DFT results

[r2SCAN+rVV10] Al2CTe (space group I-42d): heat of formation = -0.26 eV per atom
[r2SCANh] Ag3Ge4La12LiS28 (space group P3): heat of formation = -1.85 eV per atom